DFT results

Q: What does HSE06 ΔSCF on r²SCAN+rVV10 geometries give for a surface O atom (bonded to Si, and to Si of the adsorbate; level with the adsorbate-free surface's top heavy atom) beside the adsorbed product of the step O-SiMe2(NMe2)* + HCOOH → O-SiMe2(O2CH)* + HNMe2 (earlier: SiMe2(NMe2)2 binds at O-H and loses NMe2 as HNMe2) on α-cristobalite SiO2(101) with 4.9 single silanols per nm² (coverage 0.61 per nm²) (remark: its lab check passed, but had no case like this; the product may have lower forms)?
A: The O 1s binding energy (referenced to the vacuum level of the adsorbate-free surface, calibrated to one measured line) is 537.97 eV and the O 1s relative binding energy (substrate line set to zero) is 0.02 eV.